amorphous In-Zn oxide (In:Zn = 2:1), In atom (bonded to 5 O; 3.71 Å from the defect) at an O vacancy holding one H (charge -1; as H on metal; the missing O was bonded to 2 In and 2 Zn; nearest metals Zn at 2.1 Å, Zn at 2.2 Å, In at 2.5 Å, In at 2.5 Å and In at 3.2 Å); r2SCAN meta-GGA (remark: such values missed their lab check, which had only other elements; a learned potential made the glass; the structure isn't a minimum in HSE06; it may ionize in a larger cell; metals trap two of the electrons, and in HSE06 such forms are almost never as stable as charge +1; includes a lasting rearrangement of the glass); C_Q (e²qQ/h) of ¹¹⁵In: 151 MHz; EFG asymmetry parameter η: 0.69
amorphous phase of In-Ga-Zn-O with 1:4:1 cation stoichiometry, In atom (with a share of the trapped electrons; neighbours O at 2.25, 2.30, 2.35 and 2.44 Å; nearest metal Zn at 3.21 Å; 2.29 Å from the defect) at an O vacancy (charge 0; the missing O was bonded to 1 In, 1 Ga and 1 Zn; nearest metals In at 2.3 Å, Zn at 2.3 Å, Ga at 2.6 Å, Ga at 2.6 Å and Zn at 3.2 Å); r2SCAN meta-GGA (remark: not checked against measurements; a learned potential made the glass; it may ionize in a larger cell; includes a lasting rearrangement of the glass; with the core hole its sign may differ); initial-state ΔBE(In 1s) vs. the In mean in the defect-free film: -0.16 eV; In 1s BE shift (initial state only, same atom, defective minus pristine): -0.45 eV
hexagonal AlNTi2 in P63/mmc, #194, Mn_Al center; PBEsol on r2SCAN geometries; magnetic moment on the Mn atom: 2.96 μ_B
wurtzite Al0.67Sc0.33N with Zn on 8.33% of the cation sites and Hf on 8.33% of the cation sites, stress-free, one quasi-random Al24Sc16Hf4Zn4N48 cell, lowest unconstrained path found for polarization reversal in 48 formula units; HSE06 on r2SCAN+rVV10 geometries (remark: not checked against measurements); barrier height for polarization switching: 37.2 meV per formula unit